Simulation summary

Compound & Symmetry & System & Method & Remark & Result \\
\hline
orthorhombic In$_2$AlN$_3$ & Cmc2$_1$, no. 36 & - & DFT (PBEsol) & - & lattice constant a 3.362 Å; lattice constant b 17.63 Å; lattice constant c 5.492 Å; density 6.093 g/cm³; mean distance to the nearest neighbour 1.979 Å; shortest distance from In to its first shell of neighbours 2.129 Å \\
rhombohedral Ge$_4$TeSe$_3$ & R3m, no. 160 & under an applied pressure of 4 GPa & DFT (PBEsol) & - & change in volume -6.828 % \\
orthorhombic Ti$_3$MoN$_4$ & Cmmm, no. 65 & - & PET-OMat-S (machine-learned potential) & - & formation energy -1.39 eV/atom \\
NbWRu₂O₈ & P2/m, #10 & (100)-plane biaxial strain: +1.6%, cell clamped out of plane & DFT (PBE) & - & mean distance to the nearest neighbour 2.005 Å; shortest distance from Nb to its first shell of neighbours 2.009 Å; longest distance from Nb to its first shell of neighbours 2.036 Å \\
rhombohedral ScInB$_2$O$_6$ & R$\bar{3}$, no. 148 & -1.2% strain applied along the [1$\bar{1}$00] axis & DFT (PBEsol) & - & energy relative to the unstrained cell 1.171 meV/atom; uniaxial stress, positive in tension -2.791 GPa \\
Ge3Sc2Se3Te3 & C2/m & at 0.5 GPa & DFT (PBE) & doubtful: the gap is so narrow that the bands may be inverted & hole mass (harmonic mean over directions) 0.350 m_e \\
trigonal MgZnO$_2$ & P3m1, no. 156 & (10$\bar{1}$0) in-plane biaxial strain of -1% & DFT (PBEsol) & - & lowest optical phonon at the zone centre (negative if imaginary) 77.30 cm⁻¹; mean electronic relative permittivity 4.128; long-wavelength refractive index (mean over directions) 2.032 \\
monoclinic In$_2$ScBN$_4$ & Cm, no. 8 & constrained to the Ga$_2$ScBN$_4$ lattice & HSEsol & - & calculated band gap 2.04 eV \\